When a sheet of Ge2SSe (+2% biaxial strain in its plane) is calculated with DFT-HSE06, the ionization potential (IP) is 4.89 eV.

When a sheet of MoS2 (-2.4% biaxial strain in its plane) is calculated with DFT-PBEsol, the ionization potential (IP) is 5.83 eV.